According to GGA-PBEsol, Cu2 Ga1 Sr1 [R-3m] (-0.5% uniaxial strain along [0001]) has a density of states within about 0.2 eV of the Fermi level of 0.485 states/eV per atom, a mean Fermi velocity of 6.156 10⁵ m/s, an energy relative to the unstrained cell of 0.171 meV/atom and a uniaxial stress, positive in tension of -0.437 GPa.
According to PET-OMat-S+D3(BJ) (machine-learned potential), Mo1 S2 Se2 W1 [P-6m2] (-0.5% uniaxial strain along [1-100]) has a volume of 18.6 Å³ per atom.
According to PBE+D3, As2 In3 P1 [P3m1] (P3m1 order with 17% unlike pairs) has a volume of 28.2 Å³ per atom.
At the r²SCAN level, Hf2 Nb1 O8 Zr1 [Pmm2] (remark: doubtful) shows a density of states within about 0.4 eV of the Fermi level of 0.307 states/eV per atom.